Formula; Case; Functional; Remark; Thermochemical threshold at 0 K [eV]
gas-phase dissociative electron attachment e⁻ + Mg(OEt)2 → Mg(OEt)⁻ + OEt; -; B2GP-PLYP-D3(BJ)//ωB97X-D3(BJ); "not checked against measurements; a structure keeps a stray imaginary mode"; 2.90
electron-induced heterolytic cleavage CF3OCF=CF2 → CF3OCFCF⁺ + F⁻ in the gas phase; parent molecule: perfluoro(methyl vinyl ether); r²SCAN-D4//ωB97X-D3(BJ); "not checked against measurements; a ground state's spin is unsure"; 11.25
the gas-phase ion-pair formation e⁻ + RhCl(CO)3 → RhCl(CO)2⁻ + CO⁺ + e⁻; -; ωB97M-V//ωB97X-D3(BJ); not checked against measurements; 13.33
H⁻ production by DEA to gas-phase CH2OH with HCHO as the neutral fragment; parent molecule: hydroxymethyl radical; r²SCAN-D4//ωB97X-D3(BJ); not checked against measurements; 0.74
dissociative ionization of gas-phase MnOCl2 by electron impact to give MnCl2⁺ + O + 2e⁻; -; B2GP-PLYP-D3(BJ)//ωB97X-D3(BJ); "not checked against measurements; spin-contaminated"; 12.55
the gas-phase dissociative electron attachment e⁻ + Ir(CO)2 → Ir(CO)⁻ + CO; -; CCSD(T)//ωB97X-D3(BJ); "not checked against measurements; includes a large, rough spin-orbit shift"; 0.48
gas-phase dissociative ionization e⁻ + Ru(allyl)Cl(CO)2 → Ru(allyl)Cl(CO)⁺ + CO + 2 e⁻; -; B2GP-PLYP-D3(BJ)//ωB97X-D3(BJ); not checked against measurements; 9.67
gas-phase reaction e + SnFI2 → SnI2⁺ + F + 2e with rearrangement of the fragment ion; -; PBE0-D3(BJ)//ωB97X-D3(BJ); not checked against measurements; 11.73
the gas-phase dissociative ionization e⁻ + ReI4 → ReI3 + I⁺ + 2 e⁻; -; PBE0-D3(BJ)//ωB97X-D3(BJ); "not checked against measurements; includes a large, rough spin-orbit shift"; 12.61
gas-phase ion-pair formation e⁻ + VCp2 → VCp⁺ + Cp⁻ + e⁻; -; ωB97M-V//ωB97X-D3(BJ); not checked against measurements; 8.88
gas-phase dissociative ionization e⁻ + Hf(NMe2)2 → Hf(NMe2)⁺ + NMe2 + 2 e⁻; -; ωB97M-V//ωB97X-D3(BJ); not checked against measurements; 9.78
gas-phase ion-pair dissociation e⁻ + Zr(O)H2 → ZrH2⁺ + O⁻ + e⁻; -; CCSD(T)//ωB97X-D3(BJ); "not checked against measurements; some of this molecule's thresholds have a large triples correction"; 13.67